crystal & space group & case & theory & remark & E_surf [J/m^2] \\
\hline
Mg2RuIn & P63/mmc & (0001) surface, film 12.5 angstroms in thickness & hybrid DFT (HSE06) & doubtful: it includes the strain energy of another functional's geometry & 1.02 \\
Gd2S3 (gadolinium sesquisulfide) & Pnma & (001) surface, film 22.6 angstroms in thickness & DFT (r2SCAN) & doubtful: it includes the strain energy of another functional's geometry & 1.19 \\
V4W & R-3m & (11-20) surface, 8.5 Å film & hybrid DFT (HSE06) & doubtful: it includes the strain energy of another functional's geometry & 2.81 \\
Mg6PtAg2 & P-3m1 & (10-11) surface, film 3.7 angstroms in thickness & r²SCAN+SOC & doubtful: it includes the strain energy of another functional's geometry & 0.95 \\
CuZn2P2O8 & P-1 & (001) surface, film 6.1 angstroms in thickness & DFT (PBEsol) & - & 0.27 \\
Nb7Ru & I4/mmm & (100) surface, 9.1 Å film & hybrid DFT (HSE06) & doubtful: it includes the strain energy of another functional's geometry & 2.48 \\
MgZn3S3Se & P3m1 & (11-20) surface, film 9.7 angstroms in thickness & DFT (PBEsol) & - & 0.48 \\
Pb2SeTe & Pmmn & (100) surface, 4.4 Å film & r²SCAN+rVV10+SOC & doubtful: it includes the strain energy of another functional's geometry & 0.31 \\
Y3Co2Zn & P4/mmm & (110) surface, 7.1 Å film & DFT (PBEsol) & - & 1.32 \\
BaPdGe2 & R-3m & (11-20) surface, film 6.4 angstroms in thickness & r²SCAN+SOC & doubtful: it includes the strain energy of another functional's geometry & 0.70 \\
IrSb2 & P21/c & (001) surface, 6.1 Å film & SCAN & doubtful: it includes the strain energy of another functional's geometry & 1.02 \\
Sc6BiSe3 & P21/m & (010) surface, film 3.8 angstroms in thickness & DFT (PBEsol) & - & 1.03 \\
NiB (nickel monoboride) & Cmcm & (001) surface, film 5.9 angstroms in thickness & DFT (r2SCAN) & - & 2.69 \\
LaRhNiSi2 & P4/nmm & (100) surface, film 8.2 angstroms in thickness & vdW-DF-cx & doubtful: it includes the strain energy of another functional's geometry & 1.90 \\
Hf4VC5 & I4/mmm & (110) surface, film 9.1 angstroms in thickness & r²SCAN+SOC & doubtful: it includes the strain energy of another functional's geometry & 1.58 \\
GdRu2B2 & Fddd & (001) surface, film 7.3 angstroms in thickness & PET-OMat-S (machine-learned potential) & - & 2.62 \\
Nb4SnSe8 & F-43m & (001) surface, film 15.8 angstroms in thickness & DFT (r2SCAN) & - & 0.19 \\
NaLi2Sb & Fm-3m & (110) surface, 21.5 Å film & HISS+SOC & doubtful: it includes the strain energy of another functional's geometry & 0.51 \\
LaAlWO6 & P312 & (11-20) surface, film 5.1 angstroms in thickness & PET-OMat-S (machine-learned potential) & - & 0.92 \\
Au2AgCuIn & R3m & (11-20) surface, film 4.5 angstroms in thickness & hybrid DFT (HSE06) & doubtful: it includes the strain energy of another functional's geometry & 0.74 \\
Mg2CdZnO4 & Cm & (010) surface, film 8.3 angstroms in thickness & HISS & doubtful: it includes the strain energy of another functional's geometry & 1.15 \\
Ti2Se3 & P21/m & (010) surface, 3.5 Å film & DFT (r2SCAN) & - & 0.48 \\
Ru3Rh3Co & R3m & (11-20) surface, film 4.0 angstroms in thickness & DFT (r2SCAN) & doubtful & 2.65 \\
Au4Al & I4/m & (100) surface, 10.8 Å film & hybrid DFT (HSE06) & doubtful: it includes the strain energy of another functional's geometry & 1.01 \\
CaPd4Ge2 & P42/mnm & (001) surface, film 5.8 angstroms in thickness & DFT (r2SCAN) & - & 1.32 \\
Cu3Au-type TiPt3 & - & (311) surface, film 4.7 angstroms in thickness & MEAM (force field) & - & 2.74 \\
NiAgCu2 & I4/mmm & (100) surface, film 5.6 angstroms in thickness & EAM (force field) & - & 1.35 \\
Ru2Rh3Pt4 & C2/m & (001) surface, film 11.6 angstroms in thickness & HISS & doubtful: it includes the strain energy of another functional's geometry & 2.18 \\
BaGaAlTe4 & P4/nbm & (100) surface, 16.8 Å film & r²SCAN+D4 & doubtful: it includes the strain energy of another functional's geometry & 0.30 \\
Fr2PtH2 & I4/mmm & (100) surface, film 8.8 angstroms in thickness & DFT (PBEsol) & - & 0.40 \\
YWB4 & Pbam & (010) surface, 11.6 Å film & DFT (r2SCAN) & - & 2.70 \\
Rh3CoGa4 & P4/mmm & (110) surface, film 6.3 angstroms in thickness & PET-OMat-S (machine-learned potential) & - & 1.20 \\